Calculated properties

Crystal  Space group  System  Method  Result
GeSi4  Cm  Bi substituting for Ge (site 2 of 2), 1 in 6  DFT-PBE  cell parameter a 13.06 Å; lattice parameter b 3.932 Å; lattice constant c 9.635 Å; mean dopant–neighbour distance over the 4 closest atoms 2.677 Å; atomic volume change ΔΩ/Ω0 1.881 %
Zn2SSe  P3m1  -  DFT-PBEsol  cell parameter a 3.882 Å; lattice constant c 19.08 Å